DFT results

Crystal & Symmetry & Functional & Mean atomic volume [Å3/atom] \\
\hline
ordered Al$_{0.5}$In$_{0.5}$SiTe$_{3}$ & P312, No. 149 & LDA & 28.5 \\
NbYPb$_{2}$O$_{6}$ & C2/m, No. 12 & PBEsol & 14.2 \\
ordered CaS$_{0.8}$Se$_{0.2}$ & C2/m, No. 12 & PBEsol & 23.0 \\
PtRhMnMg & F$\bar{4}$3m, No. 216 & r2SCAN & 14.7 \\